Simulation summary

Crystal; Symmetry; System; Method; Remark; Result
orthorhombic Pb2ZrTiO6 (lead zirconate titanate 50/50); Pmm2, #25; +1.5% biaxial strain in the (010) plane, other dimensions held; GGA-PBE; -; "strain energy Es 3.076 meV per atom; average in-plane stress (tensile positive) 2.484 GPa"
tetragonal Cr3P; I-4, #82; +1.5% biaxial strain in the (001) plane, other dimensions held; GGA-PBE; doubtful; "strain energy Es 8.906 meV per atom; average in-plane stress (tensile positive) 7.809 GPa"
orthorhombic AlCaLiP2; Pmmm, #47; -0.75% biaxial strain in the (001) plane; GGA-PBE; doubtful; strain energy Es -0.412 meV per atom
tetragonal Au2K3Rb3O2; P-4m2, #115; +2.4% uniaxial strain along [110], other dimensions held; GGA-PBE; -; "strain energy Es 1.474 meV per atom; uniaxial normal stress (compression negative) 0.676 GPa"
Na2CdSnSe4; C2/m; -0.75% biaxial strain in the (010) plane; GGA-PBEsol; -; "strain energy Es 0.764 meV per atom; average in-plane stress (tensile positive) -0.604 GPa"
orthorhombic V4ZrN5; Immm, #71; +1.2% uniaxial strain along [100]; r²SCAN; doubtful; strain energy Es 1.628 meV per atom
tetragonal ordered Mg0.5Zn0.5Se; P4/mmm, #123; +4.5% shear strain between [110] and [001]; PET-OMAD-S (machine-learned potential); -; "strain energy Es 4.401 meV per atom; shear stress 1.624 GPa"
monoclinic NbTaO5; P2_1/m, #11; +2.25% shear strain between [001] and [010]; GGA-PBEsol; -; "strain energy Es 0.442 meV per atom; shear stress 0.451 GPa"
cubic Ag2O; Pn-3m; +1.2% shear strain between [001] and [110]; GGA-PBE; -; "strain energy Es 0.026 meV per atom; shear stress 0.028 GPa"
orthorhombic NiPtSi2; Pmn2_1, #31; +1.5% uniaxial strain along [010], other dimensions held; MACE-MPA-0 (machine-learned potential); -; "strain energy Es 2.416 meV per atom; uniaxial normal stress (compression negative) 3.646 GPa"
monoclinic TiBa2OF6; Cc, #9; +3% uniaxial strain along [010]; GGA-PBEsol; -; "strain energy Es 2.405 meV per atom; uniaxial normal stress (compression negative) 1.702 GPa"
monoclinic TaSbO5; P2/m, #10; +2.4% biaxial strain in the (001) plane, other dimensions held; MACE-MPA-0 (machine-learned potential); -; "strain energy Es 23.14 meV per atom; average in-plane stress (tensile positive) 10.17 GPa"